Calculated properties

| Crystal | Space group | Method | Ionisation energy of a hydrogen-like donor [meV] | Effective Bohr radius of a hydrogenic donor [Å] | Total (electronic + ionic) dielectric constant ε0 for screening of a point charge |
|---|---|---|---|---|---|
| YPb2SbO6 | R3 | r²SCAN | 1.4 | 65.3 | 81.8 |